compound	space group	method	remark	mixing energy relative to InAl₃O₆ and InGa₃O₆ in the Cm structure [meV atom⁻¹]
ordered In₀.₅AlGa₀.₅O₃	No. 8	DFT (LDA)	doubtful: it includes the strain energy of another functional's geometry	15.77